Q: What does r2SCAN+rVV10 give for K3Ti3I14 [P-1]?
A: The formation energy is -1.07 eV per atom.